When the LuAuSi(11-20) surface (P-6m2) (thickness t = 8.5 Å) is calculated with BEEF-vdW (remark: doubtful: it includes the strain energy of another functional's geometry), the γ_surf is 1.34 J m-2.
We ran PBEsol on the germanium disulfide(100) surface (Fdd2) (thickness t = 6.4 Å) and found that its calculated band-gap energy is 1.32 eV. As measured, bulk GeS2 (amorphous) has an optical gap of 3.07 eV.
We ran rev-vdW-DF2 on a neutral Se vacancy in Nb2SSeTe2 (P3m1) (24-atom cell, from the pure elements) (remark: doubtful: the cells may differ in a second way, such as a distortion that only some of them made, so their differences needn't come from the stated change) and found that its formation energy is 2.58 eV.
When SrNiAl2 (Cmcm) is calculated with PBEsol (remark: without LO-TO splitting), the highest Γ-point phonon frequency is 344 cm^-1.